Relaxed structures from a DFT study of these cases:
- a Si dangling bond (backed by three O) with added H near the interface of SiO2 on Si(110) (model 2)
- a Si dangling bond (backed by three O) near the interface of SiO2 on Si(110) (model 2)

They can include metastable forms and reference structures, such as a clean host or a free molecule. Learned potentials proposed many of the starting structures, and made any amorphous part.

A periodic cell (H5O73Si153, net moment 1 μB), relaxed in r2SCAN:
231
Lattice="10.8886 0 0 0 11.5491 0 0.126 0.4346 30.8014" pbc="T T T"
O 0.728 4.475 0.484
O 9.356 5.92 0.469
Si 4.123 6.286 0.454
O 9.453 10.393 0.452
O 5.551 7.013 0.742
H 0.543 7.626 0.816
O 5.619 11.556 0.869
O 7.42 8.853 1.104
Si 1.312 0.045 1.667
Si 2.663 2.024 1.655
Si 8.091 2.184 1.684
Si 8.383 10.055 1.675
Si 6.762 4.053 1.782
Si 8.318 5.839 1.788
Si 6.723 7.523 1.768
Si 1.457 4.044 1.902
Si 2.618 9.636 1.867
Si 6.844 0.232 1.961
Si 1.298 7.736 2.102
Si 2.771 5.92 2.255
Si 4.07 2.049 3.633
Si 9.518 2.048 3.627
Si 10.891 0.11 3.657
Si 4.135 9.743 3.7
Si 9.516 9.735 3.73
Si 5.474 0.15 3.843
Si 0.024 3.946 3.77
Si 5.449 3.981 3.751
Si 9.518 5.837 3.798
Si 5.542 7.842 3.804
Si 10.804 7.785 3.917
Si 4.189 5.934 4.034
Si 1.383 0.14 5.599
Si 8.203 2.049 5.623
Si 2.755 2.051 5.619
Si 2.755 9.759 5.639
Si 6.82 0.151 5.749
Si 6.814 3.945 5.677
Si 1.396 3.968 5.695
Si 8.151 5.873 5.697
Si 1.39 7.839 5.745
Si 6.864 7.849 5.723
Si 8.185 9.786 5.681
Si 2.733 5.904 5.84
Si 0.051 0.151 7.559
Si 4.099 2.064 7.583
Si 9.566 2.069 7.559
Si 0.038 3.988 7.621
Si 5.469 3.975 7.623
Si 9.562 5.916 7.596
Si 5.476 7.849 7.626
Si 10.916 7.851 7.643
Si 4.107 9.775 7.588
Si 9.568 9.787 7.595
Si 5.469 0.149 7.657
Si 4.124 5.916 7.71
Si 1.402 0.164 9.495
Si 2.755 2.086 9.528
Si 8.214 2.084 9.502
Si 6.852 4.003 9.54
Si 8.208 5.927 9.524
Si 1.405 7.861 9.545
Si 6.857 7.863 9.531
Si 2.757 9.786 9.523
Si 8.21 9.79 9.528
Si 6.853 0.167 9.556
Si 1.402 4.013 9.554
Si 2.76 5.932 9.615
Si 10.932 0.177 11.424
Si 9.578 2.11 11.426
Si 9.572 5.944 11.445
Si 4.136 9.804 11.446
Si 5.494 0.18 11.473
Si 4.135 2.104 11.457
Si 0.06 4.021 11.493
Si 5.502 4.022 11.487
Si 4.141 5.943 11.516
Si 0.049 7.867 11.454
Si 5.492 7.873 11.451
Si 9.576 9.797 11.452
Si 1.428 0.188 13.329
Si 8.218 2.136 13.349
Si 1.442 7.863 13.345
Si 6.871 0.21 13.378
Si 2.807 2.094 13.409
Si 1.436 4.016 13.432
Si 6.847 4.051 13.435
Si 8.213 5.97 13.367
Si 6.835 7.893 13.376
Si 2.774 9.809 13.372
Si 8.198 9.816 13.371
Si 2.796 5.938 13.451
Si 0.085 7.9 15.239
Si 10.949 11.744 15.231
Si 9.575 2.124 15.259
Si 9.603 5.949 15.265
Si 5.446 7.914 15.287
Si 9.605 9.802 15.254
Si 4.132 9.887 15.303
Si 5.567 11.721 15.329
Si 4.165 2.105 15.364
Si 0.07 4.03 15.365
Si 5.499 4.039 15.411
Si 4.101 5.965 15.43
Si 8.183 5.869 17.133
Si 6.866 7.817 17.142
Si 1.495 8.111 17.104
Si 1.329 0.364 17.2
Si 8.217 2.015 17.182
Si 6.991 11.589 17.233
Si 2.764 2.209 17.281
Si 8.408 9.617 17.268
Si 2.844 10.013 17.283
Si 6.802 3.948 17.408
Si 1.343 4.111 17.387
Si 2.674 6.072 17.354
O 0.143 0.619 18.352
O 9.535 9.324 18.487
Si 9.859 1.676 18.817
Si 10.935 8.512 18.844
Si 5.636 0.28 19.124
Si 9.44 5.837 19.084
Si 5.547 7.81 19.078
Si 4.348 9.846 19.171
Si 4.032 1.994 19.266
Si 10.708 3.817 19.25
Si 3.99 6.033 19.312
O 10.632 6.971 19.266
Si 5.321 4.057 19.394
O 0.884 9.245 20.051
O 9.238 1.017 20.199
O 6.681 7.652 20.272
O 6.612 0.641 20.426
H 3.55 9.815 20.425
Si 8 6.78 20.66
O 1.54 11.685 20.9
Si 7.904 1.416 21.019
O 7.808 3.031 20.98
Si 2.677 1.297 21.149
Si 6.712 4.171 21.346
O 9.001 7.887 21.317
Si 1.01 10.216 21.343
Si 0.745 3.772 21.401
Si 2.886 5.972 21.445
O 1.454 5.226 21.48
O 1.861 2.612 21.625
O 7.461 5.594 21.644
O 10.399 10.151 21.984
O 2.588 7.351 22.229
Si 9.15 9.165 22.274
O 7.763 10.005 22.305
O 3.642 0.8 22.368
O 3.871 5.092 22.386
O 2.08 9.79 22.509
O 7.961 1.036 22.588
O 10.617 3.635 22.706
O 6.05 3.842 22.82
Si 2.838 8.575 23.234
Si 7.374 11.249 23.267
Si 4.97 4.82 23.525
O 4.469 8.626 23.484
O 5.789 11.296 23.533
O 9.351 8.522 23.738
Si 4.429 0.611 23.764
O 5.607 6.236 23.998
H 4.797 1.892 24.343
Si 10.976 3.428 24.267
O 1.692 3.613 24.414
Si 5.38 7.747 24.52
O 8.189 11.097 24.658
O 10.617 1.945 24.839
O 4.27 4.093 24.804
O 2.22 8.411 24.756
O 6.843 8.408 24.777
O 3.478 11.377 24.868
Si 8.432 8.094 24.969
O 2.541 5.951 25.225
O 8.642 6.535 25.228
Si 2.767 4.366 25.338
O 10.216 4.469 25.268
Si 2.863 7.39 25.847
O 4.472 7.67 25.904
Si 9.635 5.675 26.148
Si 8.658 10.639 26.11
O 9.095 9.05 26.165
Si 10.271 1.594 26.386
Si 3.355 11.501 26.476
O 10.874 6.625 26.597
O 9.939 11.54 26.556
O 8.919 2.38 26.75
O 3.155 1.484 26.92
O 2.487 3.963 26.88
O 6.459 1.467 27.03
O 2.031 10.695 27.033
O 7.406 10.604 27.1
O 4.745 10.969 27.135
O 6.794 3.945 27.17
O 0.621 2.065 27.333
O 6.632 6.676 27.339
H 10.364 8.994 27.284
H 5.708 6.925 27.427
O 2.283 7.424 27.381
O 8.853 5.378 27.533
Si 2.156 2.552 27.607
Si 7.531 2.557 27.554
Si 6.197 11.53 27.591
Si 7.262 5.311 27.904
Si 0.76 7.186 27.871
O 0.25 8.863 27.917
Si 1.261 10.229 28.37
O 7.939 2.464 29.129
O 2.491 2.757 29.174
O 0.346 6.448 29.224
O 0.283 11.189 29.169
O 6.389 11.616 29.177
O 2.288 9.653 29.398
O 6.945 5.08 29.475
O 9.77 4.201 29.809
O 3.901 0.754 29.891
O 5.134 3.031 29.976
O 10.252 1.685 30.21
O 4.832 9.899 30.173
Si 3.662 2.339 30.253
Si 9.078 2.791 30.267
O 4.504 5.409 30.348
O 3.422 7.719 30.293
Si 5.236 11.451 30.268
Si 10.541 5.49 30.405
Si 5.809 4.447 30.474
Si 3.374 9.314 30.548
Si 10.769 11.775 30.669

A periodic cell (H5O73Si153, net moment 1 μB), relaxed in r2SCAN:
231
Lattice="10.8886 0 0 0 11.5491 0 0.126 0.4346 30.8014" pbc="T T T"
Si 4.152 6.402 0.443
O 0.72 4.461 0.487
O 9.388 5.951 0.461
O 9.536 10.422 0.485
O 5.842 0.306 0.798
O 5.606 7.064 0.752
H 0.568 7.727 0.814
O 7.482 8.919 1.135
Si 1.341 0.136 1.708
Si 2.722 2.084 1.659
Si 8.452 10.116 1.697
Si 8.175 2.281 1.77
Si 6.788 4.118 1.786
Si 8.355 5.893 1.788
Si 6.769 7.59 1.778
Si 1.501 4.097 1.897
Si 2.619 9.721 1.937
Si 6.959 0.33 2.011
Si 1.314 7.811 2.108
Si 2.791 5.999 2.23
Si 4.112 2.104 3.643
Si 0.04 0.186 3.692
Si 9.585 2.14 3.688
Si 4.166 9.802 3.731
Si 5.514 0.201 3.837
Si 0.092 4.025 3.787
Si 5.473 4.046 3.753
Si 9.555 5.895 3.804
Si 5.572 7.899 3.808
Si 9.558 9.805 3.76
Si 10.829 7.846 3.928
Si 4.205 5.996 4.024
Si 1.415 0.188 5.627
Si 2.786 2.098 5.624
Si 8.222 2.106 5.642
Si 1.436 4.021 5.718
Si 6.832 4 5.686
Si 8.174 5.925 5.696
Si 6.885 7.899 5.731
Si 2.78 9.805 5.659
Si 8.204 9.838 5.691
Si 6.843 0.203 5.757
Si 2.761 5.958 5.841
Si 1.412 7.885 5.756
Si 0.06 0.182 7.568
Si 4.112 2.095 7.595
Si 9.575 2.1 7.58
Si 0.048 4.018 7.625
Si 5.478 4.01 7.625
Si 9.568 5.943 7.602
Si 0.032 7.88 7.641
Si 5.489 7.878 7.629
Si 4.119 9.803 7.609
Si 9.575 9.818 7.607
Si 5.478 0.179 7.657
Si 4.136 5.949 7.718
Si 1.398 0.177 9.507
Si 2.749 2.099 9.528
Si 8.207 2.094 9.506
Si 6.847 4.012 9.548
Si 8.2 5.935 9.521
Si 6.854 7.873 9.54
Si 2.748 9.796 9.527
Si 8.202 9.8 9.528
Si 6.848 0.175 9.563
Si 1.395 4.021 9.566
Si 2.75 5.942 9.61
Si 1.396 7.871 9.552
Si 10.913 0.17 11.424
Si 9.556 2.1 11.435
Si 9.551 5.935 11.446
Si 5.471 7.863 11.446
Si 10.914 7.86 11.448
Si 5.473 0.171 11.468
Si 4.113 2.095 11.463
Si 5.48 4.013 11.483
Si 10.927 4.012 11.494
Si 4.117 5.933 11.517
Si 4.116 9.794 11.451
Si 9.556 9.791 11.455
Si 8.182 2.11 13.346
Si 1.411 7.839 13.34
Si 1.399 11.711 13.331
Si 2.773 2.068 13.408
Si 1.402 3.989 13.438
Si 6.815 4.027 13.435
Si 2.76 5.91 13.442
Si 8.18 5.947 13.354
Si 6.804 7.869 13.373
Si 2.741 9.783 13.367
Si 8.163 9.792 13.361
Si 6.837 11.734 13.38
Si 9.567 5.916 15.247
Si 10.935 7.868 15.225
Si 9.563 9.769 15.245
Si 10.91 11.709 15.225
Si 9.533 2.085 15.256
Si 5.402 7.874 15.275
Si 4.09 9.847 15.301
Si 5.522 11.683 15.326
Si 4.12 2.066 15.367
Si 5.453 4 15.4
Si 10.913 3.991 15.364
Si 4.057 5.925 15.42
Si 8.133 5.823 17.096
Si 6.821 7.775 17.126
Si 1.454 8.069 17.09
Si 1.286 0.322 17.196
Si 8.17 1.968 17.172
Si 6.937 11.547 17.234
Si 2.717 2.17 17.284
Si 2.618 6.021 17.333
Si 8.358 9.576 17.251
Si 2.798 9.972 17.276
Si 6.759 3.904 17.389
Si 1.287 4.063 17.392
O 0.095 0.568 18.345
O 9.49 9.279 18.462
Si 9.809 1.624 18.806
Si 10.883 8.46 18.817
Si 9.392 5.783 19.037
Si 5.482 7.766 19.047
Si 5.58 11.796 19.127
O 10.591 6.909 19.218
Si 4.297 9.806 19.166
Si 3.982 1.967 19.275
Si 10.645 3.763 19.259
Si 3.945 5.985 19.275
Si 5.292 4.023 19.373
O 0.821 9.195 20.032
O 9.185 0.957 20.184
O 6.584 7.567 20.263
O 6.556 0.621 20.427
H 3.498 9.757 20.421
Si 7.947 6.742 20.591
O 1.498 11.645 20.876
Si 7.861 1.382 21.006
O 7.792 2.999 20.954
O 8.939 7.918 21.14
Si 2.619 1.266 21.158
Si 6.705 4.15 21.312
Si 0.938 10.186 21.308
Si 0.682 3.75 21.418
O 1.41 5.195 21.421
Si 2.851 5.919 21.4
O 1.768 2.56 21.647
O 7.476 5.563 21.622
O 10.318 10.149 21.931
O 2.568 7.302 22.184
Si 9.065 9.153 22.15
O 7.684 9.995 22.232
O 3.58 0.754 22.377
O 3.798 4.999 22.351
O 1.972 9.737 22.493
O 7.929 1.016 22.579
O 10.607 3.712 22.778
O 6.03 3.82 22.779
Si 2.753 8.529 23.196
Si 7.343 11.22 23.241
Si 4.931 4.783 23.466
O 4.377 8.636 23.454
O 5.765 11.282 23.536
O 9.236 8.402 23.569
Si 4.391 0.578 23.765
O 5.54 6.231 23.875
H 4.75 1.873 24.321
Si 0.112 3.462 24.322
O 1.725 3.47 24.44
Si 5.284 7.716 24.447
O 8.203 11.002 24.597
O 2.127 8.314 24.709
O 6.747 8.372 24.703
O 4.291 4.083 24.788
Si 8.322 8.039 24.814
O 10.494 2.03 24.882
O 3.474 11.336 24.881
O 8.593 6.488 25.143
O 2.448 5.851 25.159
Si 2.784 4.288 25.334
O 10.428 4.619 25.375
Si 2.784 7.289 25.786
O 4.392 7.575 25.832
O 9.082 8.94 25.998
Si 9.589 5.737 26.139
Si 8.702 10.559 26.05
Si 10.279 1.566 26.426
H 10.112 7.944 26.442
Si 3.384 11.436 26.498
O 9.941 11.507 26.495
O 10.606 7.051 26.662
O 8.984 2.366 26.933
O 2.552 3.901 26.883
O 3.233 1.425 26.956
O 7.447 10.503 27.035
O 2.057 10.645 27.035
O 6.533 1.395 27.065
O 4.801 10.899 27.112
O 6.825 3.886 27.224
O 6.592 6.604 27.237
O 0.691 1.996 27.298
H 5.668 6.849 27.34
O 2.219 7.26 27.312
O 8.848 5.402 27.513
Si 2.213 2.489 27.613
Si 6.258 11.437 27.573
Si 7.548 2.503 27.658
Si 7.251 5.294 27.893
Si 0.769 7.341 28.011
O 0.486 8.884 28.307
Si 1.401 10.235 28.475
O 0.33 6.319 29.148
O 2.514 2.711 29.185
O 0.442 11.264 29.237
O 6.493 11.482 29.152
O 7.875 2.447 29.252
O 2.66 10.03 29.407
O 6.962 5.158 29.471
O 9.722 4.201 29.822
O 4.076 0.813 29.894
O 5.134 3.154 29.944
O 10.248 1.703 30.215
Si 3.723 2.368 30.252
Si 9.07 2.792 30.333
O 4.527 5.532 30.326
O 3.474 7.891 30.312
Si 5.407 11.537 30.323
Si 10.533 5.468 30.403
Si 5.815 4.546 30.475
O 5.023 9.996 30.535
Si 3.498 9.48 30.656
Si 10.836 11.826 30.695

A periodic cell (H5O73Si153, net moment 1 μB), relaxed in r2SCAN:
231
Lattice="10.8886 0 0 0 11.5491 0 0.126 0.4346 30.8014" pbc="T T T"
Si 4.124 6.394 0.437
O 9.353 5.919 0.533
O 9.504 10.406 0.501
O 0.658 4.407 0.578
O 5.573 7.048 0.777
H 0.543 7.716 0.815
O 5.75 0.311 0.851
O 7.451 8.896 1.156
Si 1.313 0.12 1.692
Si 2.693 2.074 1.664
Si 8.149 2.262 1.741
Si 8.412 10.104 1.694
Si 6.749 4.089 1.788
Si 8.313 5.861 1.825
Si 6.741 7.567 1.791
Si 2.598 9.713 1.927
Si 6.919 0.323 2.007
Si 1.475 4.071 1.951
Si 1.294 7.799 2.102
Si 2.764 5.983 2.228
Si 4.091 2.081 3.642
Si 0.017 0.171 3.68
Si 9.554 2.117 3.673
Si 4.143 9.786 3.724
Si 5.494 0.184 3.849
Si 0.058 4.002 3.823
Si 5.45 4.024 3.757
Si 9.529 5.876 3.827
Si 5.543 7.881 3.818
Si 9.534 9.791 3.756
Si 10.804 7.83 3.92
Si 4.183 5.975 4.016
Si 1.392 0.17 5.615
Si 2.772 2.079 5.626
Si 8.209 2.089 5.639
Si 1.418 3.998 5.735
Si 6.812 3.979 5.686
Si 8.155 5.907 5.715
Si 1.391 7.868 5.743
Si 6.867 7.883 5.733
Si 2.766 9.792 5.654
Si 8.193 9.821 5.693
Si 6.829 0.183 5.762
Si 2.745 5.941 5.832
Si 0.053 0.167 7.567
Si 4.102 2.077 7.594
Si 9.569 2.082 7.573
Si 0.039 4.003 7.639
Si 5.466 3.993 7.625
Si 9.562 5.925 7.609
Si 5.478 7.868 7.631
Si 10.914 7.866 7.64
Si 4.109 9.789 7.603
Si 9.571 9.802 7.603
Si 5.469 0.165 7.662
Si 4.128 5.934 7.704
Si 1.394 0.161 9.507
Si 2.752 2.085 9.533
Si 8.21 2.08 9.505
Si 6.845 3.997 9.54
Si 8.205 5.924 9.528
Si 1.395 7.856 9.546
Si 6.854 7.859 9.536
Si 2.751 9.784 9.529
Si 8.209 9.788 9.528
Si 6.846 0.159 9.56
Si 1.394 4.007 9.568
Si 2.755 5.93 9.597
Si 10.921 0.16 11.428
Si 9.566 2.088 11.429
Si 5.481 7.852 11.445
Si 4.125 9.778 11.448
Si 4.126 2.082 11.46
Si 5.492 4.002 11.479
Si 10.934 4.001 11.498
Si 4.131 5.92 11.494
Si 9.562 5.924 11.453
Si 10.924 7.849 11.451
Si 9.567 9.778 11.451
Si 5.48 11.708 11.468
Si 8.2 2.098 13.341
Si 1.427 7.826 13.34
Si 1.419 11.699 13.33
Si 2.794 2.061 13.409
Si 1.419 3.979 13.431
Si 6.832 4.014 13.427
Si 2.781 5.9 13.414
Si 8.198 5.938 13.368
Si 6.816 7.858 13.37
Si 2.762 9.773 13.367
Si 8.18 9.782 13.358
Si 6.851 11.723 13.373
Si 9.568 2.067 15.239
Si 0.069 7.856 15.23
Si 9.589 9.757 15.233
Si 10.936 11.694 15.224
Si 9.589 5.903 15.26
Si 5.421 7.867 15.272
Si 4.113 9.842 15.299
Si 5.547 11.678 15.321
Si 4.147 2.06 15.364
Si 5.487 3.988 15.396
Si 10.935 3.978 15.355
Si 4.084 5.911 15.376
Si 8.165 5.821 17.122
Si 6.842 7.766 17.119
Si 1.476 8.056 17.097
Si 1.313 0.314 17.197
Si 8.233 1.954 17.164
Si 8.374 9.57 17.229
Si 6.976 11.546 17.214
Si 2.745 2.158 17.281
Si 2.64 5.995 17.265
Si 2.822 9.96 17.274
Si 6.821 3.868 17.368
Si 1.306 4.047 17.375
O 0.14 0.582 18.354
O 9.502 9.279 18.433
Si 9.858 1.639 18.831
Si 10.899 8.482 18.823
Si 5.495 7.724 19.033
Si 9.416 5.802 19.078
Si 4.042 5.854 19.12
Si 5.613 11.762 19.1
O 10.606 6.939 19.242
Si 4.323 9.78 19.153
Si 4.002 1.916 19.271
Si 10.696 3.792 19.273
Si 5.364 3.934 19.324
O 0.819 9.279 19.99
O 9.214 0.968 20.189
O 6.601 7.556 20.243
O 6.593 0.604 20.382
H 3.517 9.829 20.394
Si 7.956 6.744 20.635
O 7.798 2.991 20.948
Si 7.875 1.373 21.005
O 1.484 11.675 20.951
Si 2.628 1.277 21.192
Si 2.982 5.905 21.199
O 8.934 7.903 21.216
Si 6.699 4.128 21.32
Si 0.954 10.181 21.337
Si 0.757 3.829 21.425
O 1.5 5.277 21.428
O 2.957 7.495 21.473
O 1.846 2.633 21.619
O 7.45 5.547 21.621
O 10.343 10.113 21.969
Si 9.082 9.134 22.245
O 3.883 5.166 22.324
O 7.712 9.999 22.276
O 3.592 0.789 22.405
O 2.03 9.654 22.44
O 7.897 1.02 22.571
O 10.617 3.744 22.716
O 5.994 3.807 22.766
Si 2.793 8.285 22.904
Si 7.336 11.225 23.271
Si 4.941 4.815 23.484
O 4.339 8.502 23.495
O 5.746 11.254 23.524
O 9.251 8.416 23.662
Si 4.408 0.59 23.792
O 5.607 6.189 24.011
H 4.812 1.876 24.337
Si 10.945 3.522 24.296
O 1.665 3.671 24.4
Si 5.309 7.693 24.53
O 8.174 11.112 24.637
O 4.214 4.091 24.741
O 6.768 8.377 24.742
O 10.557 2.038 24.836
O 3.467 11.393 24.92
Si 8.367 8.086 24.959
O 2.537 6.017 25.217
Si 2.74 4.423 25.324
O 10.242 4.559 25.326
O 8.634 6.548 25.295
O 2.02 8.529 25.385
H 1.89 9.377 25.839
O 4.475 7.613 25.961
Si 2.861 7.336 26.087
O 9.033 9.057 26.079
Si 8.684 10.631 26.085
Si 9.68 5.771 26.235
Si 10.25 1.631 26.383
Si 3.369 11.522 26.532
O 9.942 11.579 26.504
O 10.912 6.682 26.729
O 8.912 2.411 26.82
O 2.497 3.98 26.861
O 3.167 1.501 26.976
O 2.038 10.693 27.043
O 6.428 1.523 27.082
O 7.434 10.67 27.085
O 6.793 4 27.222
O 4.766 10.991 27.174
O 0.621 2.096 27.314
H 5.705 6.932 27.269
O 6.642 6.739 27.385
Si 2.148 2.583 27.602
Si 7.514 2.601 27.598
O 8.872 5.421 27.599
O 2.405 7.103 27.631
Si 6.225 11.56 27.602
Si 7.281 5.377 27.928
Si 0.817 7.22 28.027
O 0.556 8.808 28.239
Si 1.369 10.18 28.465
O 7.888 2.492 29.188
O 2.477 2.79 29.181
O 0.388 11.191 29.238
O 6.446 11.609 29.189
O 0.357 6.383 29.327
O 2.643 10.053 29.404
O 6.966 5.158 29.512
O 3.993 0.837 29.927
O 9.733 4.2 29.857
O 5.112 3.147 29.959
O 10.216 1.673 30.207
Si 3.672 2.408 30.238
Si 9.059 2.791 30.289
O 4.501 5.521 30.334
O 3.458 7.901 30.333
Si 5.344 11.582 30.334
Si 5.798 4.546 30.463
Si 10.522 5.473 30.454
O 5.003 10.025 30.527
Si 3.485 9.49 30.637
Si 10.799 11.793 30.672

A periodic cell (H5O73Si153, charge +1), relaxed in HSE06:
231
Lattice="10.8886 0 0 0 11.5491 0 0.126 0.4346 30.8014" pbc="T T T"
O 0.727 4.491 0.511
O 9.38 5.939 0.484
Si 4.144 6.373 0.464
O 9.51 10.41 0.502
O 5.775 0.203 0.842
O 5.589 7.044 0.779
H 0.569 7.703 0.838
O 7.455 8.907 1.169
Si 1.328 0.102 1.7
Si 2.688 2.068 1.664
Si 8.147 2.259 1.746
Si 8.434 10.101 1.71
Si 6.78 4.104 1.793
Si 8.349 5.877 1.795
Si 6.757 7.567 1.792
Si 1.483 4.088 1.912
Si 2.624 9.699 1.928
Si 6.928 0.307 2.009
Si 1.319 7.792 2.126
Si 2.786 5.979 2.257
Si 4.096 2.089 3.639
Si 0.029 0.167 3.685
Si 9.562 2.113 3.672
Si 4.162 9.784 3.729
Si 5.499 0.191 3.848
Si 0.065 4.003 3.792
Si 5.465 4.027 3.759
Si 9.543 5.88 3.813
Si 5.56 7.878 3.822
Si 9.552 9.787 3.767
Si 10.822 7.828 3.936
Si 4.203 5.975 4.041
Si 1.404 0.175 5.618
Si 2.78 2.088 5.624
Si 8.22 2.093 5.642
Si 1.421 4.004 5.717
Si 6.824 3.982 5.689
Si 8.166 5.91 5.705
Si 6.879 7.886 5.738
Si 2.777 9.796 5.655
Si 8.2 9.827 5.697
Si 6.835 0.191 5.761
Si 2.752 5.943 5.847
Si 1.405 7.872 5.757
Si 0.06 0.176 7.568
Si 4.108 2.087 7.594
Si 9.577 2.091 7.576
Si 0.046 4.012 7.629
Si 5.472 4.002 7.627
Si 9.569 5.934 7.602
Si 0.03 7.874 7.645
Si 5.482 7.875 7.633
Si 4.117 9.799 7.605
Si 9.578 9.811 7.607
Si 5.474 0.175 7.661
Si 4.134 5.94 7.719
Si 1.399 0.174 9.507
Si 2.755 2.098 9.532
Si 8.213 2.094 9.506
Si 6.848 4.01 9.543
Si 8.207 5.936 9.521
Si 6.855 7.871 9.538
Si 2.755 9.797 9.529
Si 8.21 9.801 9.53
Si 6.85 0.173 9.561
Si 1.398 4.02 9.564
Si 2.757 5.943 9.613
Si 1.399 7.869 9.551
Si 10.918 0.177 11.424
Si 9.566 2.107 11.43
Si 9.562 5.939 11.446
Si 5.479 7.868 11.447
Si 4.126 9.796 11.449
Si 5.48 0.176 11.468
Si 4.126 2.099 11.46
Si 0.046 4.019 11.494
Si 5.49 4.02 11.482
Si 4.13 5.937 11.516
Si 10.922 7.865 11.451
Si 9.567 9.794 11.455
Si 8.197 2.124 13.342
Si 1.423 7.845 13.34
Si 1.412 11.723 13.325
Si 6.852 0.196 13.373
Si 2.79 2.081 13.405
Si 1.417 4 13.432
Si 6.827 4.037 13.431
Si 2.777 5.922 13.443
Si 8.195 5.957 13.359
Si 6.815 7.877 13.371
Si 2.754 9.794 13.364
Si 8.177 9.802 13.361
Si 9.553 2.102 15.247
Si 10.949 7.879 15.225
Si 9.585 9.782 15.236
Si 10.924 11.725 15.217
Si 9.585 5.924 15.251
Si 5.416 7.891 15.272
Si 4.107 9.865 15.292
Si 5.539 11.7 15.316
Si 4.141 2.083 15.36
Si 5.471 4.016 15.397
Si 10.937 4.006 15.359
Si 4.076 5.941 15.418
Si 8.147 5.835 17.101
Si 6.842 7.788 17.115
Si 1.472 8.087 17.086
Si 1.304 0.346 17.183
Si 8.188 1.987 17.158
Si 8.379 9.591 17.239
Si 6.962 11.562 17.211
Si 2.74 2.187 17.276
Si 2.643 6.043 17.334
Si 2.815 9.991 17.263
Si 6.77 3.913 17.385
Si 1.313 4.082 17.384
O 0.12 0.611 18.326
O 9.507 9.3 18.448
Si 9.831 1.657 18.792
Si 10.899 8.486 18.813
Si 9.406 5.807 19.044
Si 5.516 7.779 19.041
Si 4.321 9.816 19.141
Si 5.606 11.801 19.1
Si 10.669 3.794 19.245
O 10.591 6.944 19.21
Si 4.001 1.963 19.265
Si 3.973 6 19.276
Si 5.295 4.023 19.367
O 0.837 9.216 20.024
O 9.207 0.991 20.165
O 6.64 7.61 20.237
O 6.589 0.606 20.393
H 3.524 9.779 20.394
Si 7.963 6.746 20.611
O 7.778 2.997 20.946
O 1.52 11.639 20.884
Si 7.875 1.384 20.985
Si 2.636 1.262 21.156
O 8.961 7.867 21.25
Si 6.692 4.141 21.313
Si 0.971 10.178 21.319
Si 0.709 3.754 21.401
O 1.452 5.187 21.407
Si 2.877 5.935 21.405
O 1.79 2.564 21.608
O 7.446 5.561 21.602
O 10.355 10.121 21.953
O 2.566 7.307 22.186
Si 9.102 9.141 22.203
O 3.856 5.048 22.341
O 7.716 9.974 22.254
O 3.591 0.776 22.382
O 2.018 9.732 22.488
O 7.935 0.999 22.552
O 10.617 3.69 22.736
O 6.035 3.818 22.784
Si 2.779 8.52 23.21
Si 7.33 11.217 23.215
Si 4.949 4.787 23.485
O 4.408 8.596 23.456
O 5.757 11.274 23.504
O 9.282 8.465 23.666
Si 4.395 0.583 23.769
O 5.575 6.213 23.939
H 4.782 1.867 24.331
Si 10.986 3.466 24.292
O 1.707 3.536 24.42
Si 5.299 7.703 24.483
O 8.165 11.02 24.597
O 2.162 8.334 24.721
O 6.773 8.369 24.732
O 4.273 4.067 24.772
Si 8.327 7.994 24.831
O 10.544 2.007 24.855
O 3.478 11.346 24.887
O 2.499 5.886 25.186
O 8.604 6.485 25.197
Si 2.776 4.316 25.33
O 10.327 4.556 25.321
Si 2.802 7.323 25.827
O 4.415 7.609 25.863
O 9.033 9.018 26.069
Si 8.63 10.696 26.069
Si 9.646 5.726 26.176
Si 10.273 1.622 26.405
H 9.833 8.678 26.521
Si 3.346 11.455 26.5
O 9.908 11.56 26.503
O 10.723 6.85 26.642
O 8.944 2.397 26.847
O 3.178 1.442 26.941
O 2.533 3.916 26.873
O 7.395 10.555 27.049
O 2.03 10.66 27.044
O 6.513 1.431 27.062
O 4.76 10.943 27.138
O 6.785 3.916 27.228
O 0.651 2.046 27.318
O 6.606 6.646 27.3
O 2.249 7.327 27.349
H 5.681 6.884 27.395
O 8.837 5.375 27.522
Si 2.187 2.518 27.611
Si 7.54 2.544 27.626
Si 6.205 11.495 27.594
Si 7.253 5.308 27.906
Si 0.727 7.3 27.93
O 0.379 8.876 28.144
Si 1.318 10.188 28.438
O 7.922 2.466 29.206
O 2.514 2.732 29.178
O 0.345 6.391 29.202
O 0.367 11.216 29.222
O 6.449 11.543 29.168
O 2.523 9.924 29.424
O 6.951 5.137 29.484
O 9.761 4.207 29.846
O 4.015 0.801 29.926
O 5.13 3.122 29.989
O 10.25 1.691 30.245
Si 3.697 2.368 30.259
Si 9.088 2.801 30.313
O 3.457 7.842 30.334
Si 5.346 11.515 30.322
O 4.519 5.498 30.361
Si 10.552 5.499 30.406
O 4.96 9.966 30.429
Si 5.811 4.525 30.484
Si 3.451 9.433 30.625
Si 10.81 11.794 30.685
